DFT results

DFT (PBEsol) run on aluminum phosphide (AlP) (space group F4̄3m), fully relaxed (111)[1̄1̄2] shear deformation finished: Cauchy shear stress at 1.4% shear strain = 0.53 GPa, Cauchy shear stress at 3.5% shear strain = 1.36 GPa, Cauchy shear stress at 7% shear strain = 2.87 GPa, Cauchy shear stress at 10.5% shear strain = 4.49 GPa, Cauchy shear stress at 14% shear strain = 6.19 GPa, Cauchy shear stress at 17.5% shear strain = 7.92 GPa
DFT (PBEsol) run on ruthenium (Ru) (space group P6₃/mmc), fully relaxed (0001)[21̄1̄0] shear deformation finished: Cauchy shear stress at 1.4% shear strain = 2.88 GPa, Cauchy shear stress at 3.5% shear strain = 7.10 GPa, Cauchy shear stress at 7% shear strain = 13.5 GPa